Computed values

compound, space group, theory, result
LiEuP3O9, P-1, r²SCAN, 2p-projected electron count per O site in the occupied bands 4.6; occupied O 2p band center relative to the valence band maximum -7.80 eV
La2AgAl5, Cmcm, r²SCAN, 5d-projected electron count per La site in the occupied bands 2.3; band center ε_5d − E_F of occupied La states -2.18 eV; 4f-projected electron count per La site in the occupied bands 0.1; band center ε_4f − E_F of occupied La states -1.65 eV; 4d-projected electron count per Ag site in the occupied bands 9.7; band center ε_4d − E_F of occupied Ag states -5.39 eV
Ba4P2O, Cmce, r2SCAN+rVV10, 5p-projected electron count per Ba site in the occupied bands 5.9; occupied Ba 5p band center relative to the valence band maximum -12.92 eV; 3p-projected electron count per P site in the occupied bands 4.8; occupied P 3p band center relative to the valence band maximum -0.74 eV; 2p-projected electron count per O site in the occupied bands 5.3; occupied O 2p band center relative to the valence band maximum -2.60 eV
Zr6RuRh5, Cmmm, r²SCAN, 4d-projected electron count per Zr site in the occupied bands 2.9; band center ε_4d − E_F of occupied Zr states -3.06 eV; 4d-projected electron count per Ru site in the occupied bands 7.4; band center ε_4d − E_F of occupied Ru states -2.83 eV; 4d-projected electron count per Rh site in the occupied bands 8.3; band center ε_4d − E_F of occupied Rh states -3.28 eV
Rh2TaGe, Cmcm, r²SCAN, 4d-projected electron count per Rh site in the occupied bands 8.3; band center ε_4d − E_F of occupied Rh states -3.34 eV; 5d-projected electron count per Ta site in the occupied bands 3.7; band center ε_5d − E_F of occupied Ta states -3.31 eV; 4s-projected electron count per Ge site in the occupied bands 1.3; band center ε_4s − E_F of occupied Ge states -10.09 eV
InPa2Se6, C2/m, r2SCAN+rVV10, 5s-projected electron count per In site in the occupied bands 1.0; band center ε_5s − E_F of occupied In states -6.68 eV; 5p-projected electron count per In site in the occupied bands 1.6; 6d-projected electron count per Pa site in the occupied bands 2.6; 5f-projected electron count per Pa site in the occupied bands 1.7; band center ε_5f − E_F of occupied Pa states -1.63 eV
Sc8RhGa2, C2/m, r²SCAN, 4p-projected electron count per Ga site in the occupied bands 2.9; band center ε_4p − E_F of occupied Ga states -2.06 eV
Sc4CPSe2, P2/m, r²SCAN, 4p-projected electron count per Se site in the occupied bands 4.8; band center ε_4p − E_F of occupied Se states -4.27 eV
SrPdCuGa, R3m, r²SCAN, 4p-projected electron count per Ga site in the occupied bands 2.8; band center ε_4p − E_F of occupied Ga states -2.64 eV
MgRhGe, I4/mmm, r²SCAN, 4d-projected electron count per Rh site in the occupied bands 8.5; band center ε_4d − E_F of occupied Rh states -2.83 eV; 4s-projected electron count per Ge site in the occupied bands 1.6; band center ε_4s − E_F of occupied Ge states -8.86 eV; 4p-projected electron count per Ge site in the occupied bands 3.3; band center ε_4p − E_F of occupied Ge states -3.20 eV
NiPd3Au4, I4/mmm, r²SCAN, 3d-projected electron count per Ni site in the occupied bands 8.7; band center ε_3d − E_F of occupied Ni states -1.87 eV; 4d-projected electron count per Pd site in the occupied bands 9.4; band center ε_4d − E_F of occupied Pd states -2.23 eV; 5d-projected electron count per Au site in the occupied bands 9.7; band center ε_5d − E_F of occupied Au states -4.27 eV
Sn5GeTe7, C2/m, r2SCAN+rVV10, 5s-projected electron count per Te site in the occupied bands 1.8; band center ε_5s − E_F of occupied Te states -11.28 eV; 5p-projected electron count per Te site in the occupied bands 4.2; band center ε_5p − E_F of occupied Te states -2.79 eV